DFT results

When La substituting for B (La_B) in c-BN (neutral) is calculated with r2SCAN, the displacement of La from the lattice site is 0.00 Å. We ran r2SCAN on La substituting for Al (La_Al) in wurtzite AlN in P63mc, #186 (neutral) and found that its displacement of La from the lattice site is 0.03 Å. We ran r2SCAN on La substituting for In (La_In) in c-In2O3 (C2-symmetric In site, neutral) and found that its displacement of La from the lattice site is 0.04 Å.